{"compound": "Al2Ga2B2Sb5P", "space_group": "C2, no. 5", "method": "r²SCAN", "remark": "doubtful: the gap is so narrow that the bands may be crossed or inverted", "theoretical energy band gap [eV]": 0.10}
{"compound": "Cu3Si", "space_group": "P2/m, no. 10", "system": "on the lattice of Pt3Si", "method": "HSE06", "theoretical energy band gap [eV]": 0.00}
{"compound": "In2Zr3Si", "space_group": "P4/mmm, no. 123", "method": "LDA", "theoretical energy band gap [eV]": 0.00}
{"compound": "MoNi5", "space_group": "P-62m", "method": "LDA", "theoretical energy band gap [eV]": 0.00}
{"compound": "Ru3Al2Sn", "space_group": "P-3m1", "system": "on the lattice of Fe3Al2Sn", "method": "PBEsol", "theoretical energy band gap [eV]": 0.00}
{"compound": "thortveitite-type In2Ge2O7", "space_group": "C2/m, no. 12", "method": "WC", "theoretical energy band gap [eV]": 2.07, "measured": "band gap = 4.43 eV"}
{"compound": "Al4Zn3Ba", "space_group": "P4/mmm, no. 123", "method": "PBEsol", "theoretical energy band gap [eV]": 0.00}
{"compound": "pyrite-type GeN2", "method": "GW (G0W0 from HSE06)", "theoretical energy band gap [eV]": 4.18}
{"compound": "Sn5Mg", "space_group": "P-62m, no. 189", "system": "+2.25% uniaxial strain along [0001]", "method": "HSE06", "theoretical energy band gap [eV]": 0.00}
{"compound": "Zn4Au2Pt3Rh3", "space_group": "I4/mmm, no. 139", "system": "-2.4% uniaxial strain along [001], other dimensions held", "method": "r2SCAN-L", "theoretical energy band gap [eV]": 0.00}
{"compound": "ThCs2Br3Cl2I", "space_group": "Fmm2, no. 42", "method": "r²SCAN", "theoretical energy band gap [eV]": 4.10}
{"compound": "AlFrO2", "space_group": "Fd-3m, no. 227", "method": "AM05", "theoretical energy band gap [eV]": 3.96}
{"compound": "AtI3", "space_group": "Cmc2_1, no. 36", "method": "DD-r2SCANH", "theoretical energy band gap [eV]": 0.84}
{"compound": "CuAg2Pt3", "space_group": "P-3m1, no. 164", "method": "PBEsol", "theoretical energy band gap [eV]": 0.00}
{"compound": "Ni2Co2GeSi", "space_group": "P4mm, no. 99", "method": "r²SCAN", "theoretical energy band gap [eV]": 0.00}
{"compound": "GaInTe3", "space_group": "Cmc2_1, no. 36", "system": "+1.5% uniaxial strain along [100]", "method": "SCAN+rVV10", "theoretical energy band gap [eV]": 0.56}